Crystal & Symmetry & Theory & Remark & Result \\
\hline
AlZn$_3$Mg$_2$ & No. 166 & PET-OMAD-S (machine-learned potential) & - & elastic modulus C$_{44}$ 22.84 GPa; VRH Poisson's ratio 0.331; polycrystalline P-wave velocity 4.710 km s⁻¹; polycrystalline shear wave velocity 2.367 km s⁻¹; elastic-constant Debye temperature T$_D$ 310.3 K \\
Ga$_5$InP$_6$ & No. 146 & PET-MAD-S 1.6 (machine-learned potential) & - & elastic modulus C$_{44}$ 38.22 GPa; VRH Poisson's ratio 0.248; Vickers hardness H$_V$ from an empirical formula 7.023 GPa; polycrystalline P-wave velocity 5.706 km s⁻¹; polycrystalline shear wave velocity 3.304 km s⁻¹; elastic-constant Debye temperature T$_D$ 395.2 K \\
Al$_7$P$_5$Sb$_2$ & No. 160 & DFT-PBEsol & - & elastic modulus C$_{44}$ 33.43 GPa; VRH Poisson's ratio 0.275; Vickers hardness H$_V$ from an empirical formula 5.918 GPa; polycrystalline P-wave velocity 6.413 km s⁻¹; polycrystalline shear wave velocity 3.575 km s⁻¹; elastic-constant Debye temperature T$_D$ 418.4 K \\
TaZr$_5$ & No. 189 & HISS & doubtful: the cell is unstable against strain in DFT & elastic modulus C$_{44}$ 49.15 GPa; VRH Poisson's ratio 0.332; polycrystalline P-wave velocity 4.733 km s⁻¹; polycrystalline shear wave velocity 2.372 km s⁻¹; elastic-constant Debye temperature T$_D$ 280.0 K \\
BaTiTa2O8 & P-3m1 & PET-OMAD-S (machine-learned potential) & - & elastic modulus C$_{44}$ 20.38 GPa; VRH Poisson's ratio 0.330; polycrystalline P-wave velocity 4.318 km s⁻¹; polycrystalline shear wave velocity 2.173 km s⁻¹; elastic-constant Debye temperature T$_D$ 283.1 K \\
SrCa$_4$O$_5$ & No. 87 & rigid-ion Morse (force field) & - & elastic modulus C$_{44}$ 40.98 GPa; VRH Poisson's ratio 0.268; polycrystalline P-wave velocity 6.998 km s⁻¹; polycrystalline shear wave velocity 3.940 km s⁻¹; elastic-constant Debye temperature T$_D$ 538.2 K \\
CuSrBaGe & No. 160 & PET-MAD-S 1.6 (machine-learned potential) & - & elastic modulus C$_{44}$ 2.03 GPa; VRH Poisson's ratio 0.296 \\
CuIrW$_2$ & No. 139 & MACE-MPA-0 (machine-learned potential) & - & elastic modulus C$_{44}$ 150.5 GPa; VRH Poisson's ratio 0.353 \\
NiSiGe & No. 216 & optPBE-vdW & - & elastic modulus C$_{44}$ 38.68 GPa; free-carrier plasma energy averaged over all directions 6.283 eV; directionally averaged resistivity–mean free path product 10.56 10⁻¹⁶ Ω m²; VRH Poisson's ratio 0.366; polycrystalline P-wave velocity 5.162 km s⁻¹; polycrystalline shear wave velocity 2.376 km s⁻¹ \\
Zn$_2$CuBS$_4$ & No. 82 & SevenNet-l3i5 (machine-learned potential) & - & elastic modulus C$_{44}$ 46.15 GPa; highest Γ-point phonon frequency of the simulation cell 575.0 cm^-1; VRH Poisson's ratio 0.310; polycrystalline P-wave velocity 5.496 km s⁻¹; polycrystalline shear wave velocity 2.883 km s⁻¹; elastic-constant Debye temperature T$_D$ 372.4 K \\
Ga$_2$Hf$_2$La & No. 139 & PET-OMat-S (machine-learned potential) & - & elastic modulus C$_{44}$ 44.44 GPa; VRH Poisson's ratio 0.339; polycrystalline P-wave velocity 3.522 km s⁻¹; polycrystalline shear wave velocity 1.739 km s⁻¹; elastic-constant Debye temperature T$_D$ 203.1 K \\
Ca3Zn & P-6m2 & MACE-MPA-0 (machine-learned potential) & - & elastic modulus C$_{44}$ 9.74 GPa; VRH Poisson's ratio 0.338; polycrystalline P-wave velocity 3.673 km s⁻¹; polycrystalline shear wave velocity 1.817 km s⁻¹; elastic-constant Debye temperature T$_D$ 184.0 K \\
Pd$_2$MgCaGe$_2$ & No. 164 & PET-OMAD-S (machine-learned potential) & - & elastic modulus C$_{44}$ 29.77 GPa; VRH Poisson's ratio 0.293; polycrystalline P-wave velocity 4.569 km s⁻¹; polycrystalline shear wave velocity 2.471 km s⁻¹; elastic-constant Debye temperature T$_D$ 310.8 K \\
CuPd$_2$Sc$_3$ & No. 123 & MACE-MPA-0 (machine-learned potential) & - & elastic modulus C$_{44}$ 41.50 GPa; VRH Poisson's ratio 0.320; polycrystalline P-wave velocity 4.720 km s⁻¹; polycrystalline shear wave velocity 2.426 km s⁻¹; elastic-constant Debye temperature T$_D$ 309.4 K \\
Al$_3$NiIrRu & No. 99 & SevenNet-l3i5 (machine-learned potential) & - & elastic modulus C$_{44}$ 57.47 GPa; VRH Poisson's ratio 0.363; polycrystalline P-wave velocity 5.543 km s⁻¹; polycrystalline shear wave velocity 2.567 km s⁻¹; elastic-constant Debye temperature T$_D$ 363.9 K \\
Au2AgZn & P4/mmm & PET-MAD-S 1.6 (machine-learned potential) & - & elastic modulus C$_{44}$ 40.85 GPa; VRH Poisson's ratio 0.405; polycrystalline P-wave velocity 3.091 km s⁻¹; polycrystalline shear wave velocity 1.236 km s⁻¹; elastic-constant Debye temperature T$_D$ 163.2 K \\